First-principles data

| formula | case | theory | remark | polar displacement at the film centre normalised to bulk, projected on the bulk polarisation direction [%] | in-plane cation–anion polar displacement magnitude δ_∥ at the film center [Å] | cation off-centring towards the positive face, measured relative to the anions at the film centre [Å] |
|---|---|---|---|---|---|---|
| vacuum-separated ZrO₂ (111) slab containing 8 cation planes and constructed from the non-centrosymmetric orthorhombic structure (space group Pca2_1) | polar axis ∥ c, adsorbate-free | r2SCAN+rVV10 | not checked against measurements | 73 | 0.216 | 0.062 |
| vacuum-separated HfO₂ (001) slab containing 8 cation planes and constructed from the non-centrosymmetric orthorhombic structure (space group Pca2_1) | polar along c, 1×2 lateral cell, O²⁻ excess on the positive face and equal deficit on the negative face, each 1 per 52 Å² | r2SCAN+rVV10 | not checked against measurements | 110 | 0.009 | 0.316 |
| vacuum-separated Hf₀.₅Zr₀.₅O₂ (111) slab containing 5 cation planes and constructed from the non-centrosymmetric orthorhombic structure (space group Pca2_1) | adsorbed OH⁻/H⁺ pairs at 1 per 45 Å² (anion on the positive face, cation on the negative), alternately stacked Hf and Zr planes, polar direction parallel to c | r2SCAN+rVV10 | not checked against measurements | 104 | 0.241 | 0.177 |